Simulation summary

Within HSE06 on r²SCAN geometries, a Ga atom (bonded to 4 O; to 5 O without the defect; 3.41 Å from the defect) at interstitial H (charge +1; as a hydroxyl; nearest metals In at 2.7 Å, In at 2.7 Å, In at 2.8 Å, In at 3.2 Å and Ga at 3.4 Å) in a-InGaZnO (In:Ga:Zn = 2:1:1) (remark: such values missed their lab check; a learned potential made the glass) is found to have a C_Q(⁷¹Ga) of 11.9 MHz.